{"formula": "Na2KCl3", "sg": "Immm", "case": "(010) facet, thickness t = 11.8 Å", "xc": "DFT-PBEsol", "average nearest-neighbor distance ⟨d_NN⟩ [Å]": 2.843, "film thickness (nucleus to nucleus) [Å]": 9.189, "minimum atomic pair distance r_min [Å]": 2.791}
{"formula": "WGeSi", "sg": "I4mm", "xc": "PET-MAD-S 1.6 (machine-learned potential)", "polycrystalline shear modulus in the Voigt-Reuss-Hill approximation [GPa]": 152.7, "isotropic Young's modulus in the Voigt–Reuss–Hill (VRH) scheme [GPa]": 360.9, "elastic stiffness coefficient c11 [GPa]": 348.6, "elastic stiffness coefficient c12 [GPa]": 106.5, "elastic stiffness coefficient c13 [GPa]": 94.86, "elastic stiffness coefficient c33 [GPa]": 412.5}
{"formula": "MoTa", "sg": "Cmmm", "xc": "PET-OMat-S (machine-learned potential)", "atomic volume [Å^3/atom]": 16.9}
{"formula": "Pd4SiGe3", "sg": "Pm", "xc": "DFT-r2SCAN", "density of states N(E) averaged over approximately E_F ± 0.4 eV [states/eV per atom]": 0.250}
{"formula": "RuO2", "sg": "P42/mnm", "case": "Cl substituting for O, 1 in 16", "xc": "DFT-PBEsol", "density of states N(E) averaged over approximately E_F ± 0.4 eV [states/eV per atom]": 0.628}
{"formula": "MoWS3Se", "sg": "P3m1", "xc": "DFT-HSE06", "calculated largest gap near E_F [eV]": 1.273, "calculated occupied-unoccupied gap [eV]": 1.273}
{"formula": "ScInSi2O7", "sg": "C2", "xc": "DFT-r2SCAN", "a-axis lattice constant [Å]": 6.598, "unit-cell parameter b [Å]": 8.584, "unit-cell edge length c [Å]": 4.705}
{"formula": "GaGeTe (gallium germanium telluride)", "case": "two-dimensional (2D) nanosheet", "xc": "DFT-PBE", "a-axis lattice constant [Å]": 4.116, "thickness d from the bottommost to the topmost atom [Å]": 8.307}
{"formula": "Ga2AsSb", "sg": "P3m1", "case": "(11-20) facet, thickness t = 8.4 Å", "xc": "HSE06+D4", "IP [eV]": 5.28}
{"formula": "InAlPAs", "sg": "Cm", "xc": "DFT-PBE", "energy of mixing ΔE_mix (reference states: Al2PAs and In2PAs, both in space group Cm) [meV per atom]": 4.656}
{"formula": "In2NAs", "sg": "R3m", "case": "(11-20) facet, thickness t = 7.7 Å", "xc": "PW91", "CBM depth below vacuum [eV]": 4.46}
{"formula": "MoZrSe2Te2", "sg": "Pm", "case": "two-dimensional (2D) nanosheet, 2L", "xc": "r²SCAN+rVV10", "average nearest-neighbor distance ⟨d_NN⟩ [Å]": 2.664, "thickness d from the bottommost to the topmost atom [Å]": 11.27, "mean interlayer spacing ⟨d⟩ [Å]": 7.221}